Simulation summary

a-In–Ga–Zn–O with cation ratio In:Ga:Zn = 3:1:2, O atom (bonded to 2 Ga and 1 Zn; 3.28 Å from the defect) at an O vacancy holding one H (charge +1; as H on metal; the missing O was bonded to 2 In and 1 Ga; nearest metals In at 2.0 Å, In at 2.4 Å, Ga at 2.4 Å, Ga at 3.2 Å and Zn at 3.5 Å) by r2SCAN meta-GGA (remark: not checked against measurements; a learned potential made the glass; without the cell's charged background, about 0.2 eV higher per unit of positive charge; with the core hole its sign may differ) → initial-state O 1s binding-energy shift (relative to its element's mean in the defect-free film) 0.35 eV, initial-state O 1s binding-energy shift (relative to the same atom without the defect) 0.24 eV
gas-phase reaction CoMe(CO)4 → CoMe(CO)3 + CO by PBE0-D3(BJ) (remark: this method missed its lab check; a ground state's spin is unsure) → bond dissociation enthalpy at 298 K 125.7 kJ/mol, reaction entropy at 298 K and 1 bar 175 J/(mol K)
HMe-amd adsorbed on Co(0001), HMe-amd: N,N'-dimethylacetamidine by rev-vdW-DF2 → shortest bond from adsorbate N to surface Co 2.01 Å, shortest bond from adsorbate C to surface Co 2.02 Å, longest C-N bond length within the adsorbate 1.48 Å, C-C bond length within the adsorbate 1.51 Å
Pt on Au(110) in pseudomorphic registry, 1 ML by r2SCAN+rVV10 → work function 5.25 eV, shortest distance from the first layer to substrate Au 2.68 Å, Bader charge per atom of the first layer -0.08 e, magnitude of the top layer's Hirshfeld spin moment per atom 0.00 μB, top layer's d-band centre relative to the Fermi level -1.88 eV
3C-SiC, interstitial iron diffusion, path: the lowest for long-range travel, charge 0 by r2SCAN meta-GGA (remark: not checked against measurements) → lowest principal value of the saddle's elastic dipole less the ground state's orientation average (positive if it expands the crystal) -6.9 eV, middle principal value of the saddle's elastic dipole less the ground state's orientation average (positive if it expands the crystal) 6.5 eV, highest principal value of the saddle's elastic dipole less the ground state's orientation average (positive if it expands the crystal) 23.1 eV
MoSi₂ (I4/mmm, #139) by PBEsol on rescaled r2SCAN geometries (remark: not checked against measurements) → bulk ballistic conductance per area at 300 K (along [1-10]) 0.122 ×10¹⁵ S/m²
clean a-InGaZnO₄ slab, Cl atom (bonded to Si, and to Zn of the surface) of intact adsorbed Si2Cl6, surface coverage 0.86 nm⁻² by HSE06 ΔSCF on r2SCAN+rVV10 geometries (remark: its lab check passed, but had no case like this; one small patch, and a learned potential made the glass; at best metastable, as a reacted form is lower) → core-level Cl 2p3/2 binding energy (from the vacuum level of the adsorbate-free surface, calibrated to one measured line) 205.91 eV
Cl-atom loss on electron ionization of gaseous CuCl(PH₃) (products: Cu(PH₃)⁺ + Cl + 2 e⁻) by r2SCAN-D4//ωB97X-D3(BJ) (remark: not checked against measurements) → thermochemical threshold energy at 0 K 11.15 eV
gaseous Ag(N2), name: (dinitrogen)silver by r2SCAN-D4//ωB97X-D3(BJ) (remark: not checked against measurements) → vertical ionization energy 7.68 eV, adiabatic ionization energy 7.10 eV, vertical electron affinity 1.22 eV, adiabatic electron affinity 1.23 eV, anion vertical detachment energy 1.24 eV
bare W(110), chlorotrimethylsilane adsorbed, 1.13 nm² cell by transition-state theory on r2SCAN+rVV10 → Arrhenius activation energy of molecular desorption (250 °C) 0.71 eV, log10 of the prefactor of molecular desorption in s⁻¹ (250 °C) 15.9, log10 of the rate constant of molecular desorption in s⁻¹ (150 °C) 7.5, log10 of the rate constant of molecular desorption in s⁻¹ (250 °C) 9.1, log10 of the rate constant of molecular desorption in s⁻¹ (350 °C) 10.2, log10 of the rate constant of molecular desorption in s⁻¹ (450 °C) 10.9
reaction of Al(N(CH₃)₂)2* with TaBr₅* to form Al(N(CH₃)₂)2Br* and TaBr₄* on Al-terminated Al₃Ta(110) by optB88-vdW//rev-vdW-DF2 (remark: this method puts whole depositions too far uphill) → reaction energy (each species adsorbed separately) -1.78 eV
isolated system of two neutral barium atoms, minimum-energy electronic state among those found by scalar-relativistic r2SCAN → energy of the next electron configuration found above the lowest (3 Å apart) 0.27 eV, energy of the next electron configuration found above the lowest (3.25 Å apart) 0.22 eV
gas-phase dissociative electron attachment e⁻ + RhCp(CO)(N2) → RhCp(CO)⁻ + N2 by r2SCAN-D4//ωB97X-D3(BJ) (remark: not checked against measurements) → thermochemical threshold energy at 0 K -0.33 eV
a-In-Ga-O (cation ratio In:Ga = 1:1), O atom (bonded to 1 In and 2 Ga; 3.31 Å from the defect) at an O vacancy (charge +2; the missing O was bonded to 1 In and 2 Ga; nearest metals Ga at 1.7 Å, Ga at 1.8 Å, In at 2.1 Å, Ga at 3.0 Å and Ga at 3.2 Å) by HSE06 on r2SCAN geometries (remark: such values missed their lab check; a learned potential made the glass) → quadrupole coupling C_Q of ¹⁷O 5.81 MHz
BH₂F_ads on iridium (211) by RPBE//rev-vdW-DF2 (remark: the same calculation in rev-vdW-DF2 missed its lab check on binding energies; a bond is so stretched that an adsorbate may be little more than its pieces; some starts fell apart, so it may be short-lived) → harmonic free energy of adsorption at 10 Pa (200 °C) 0.42 eV, harmonic free energy of adsorption at 10 Pa (300 °C) 0.66 eV, harmonic free energy of adsorption at 10 Pa (400 °C) 0.91 eV
gas-phase reaction Hf(iBu)(NMe2)3 → Hf(NMe2)3 + iBu by PBE0-D3(BJ) (remark: not checked against measurements) → bond dissociation enthalpy at 298 K 305.3 kJ/mol, reaction entropy at 298 K and 1 bar 197 J/(mol K)